First-principles data

| Compound | Symmetry | Functional | Surface energy per unit area [J m⁻²] |
|---|---|---|---|
| (20-21) trigonal pentavanadium octasulfide surface | P3m1 | r2SCAN | 0.50 |
| (10-10) trigonal Al$_3$Co$_2$Os surface | P-3m1 | r2SCAN | 2.45 |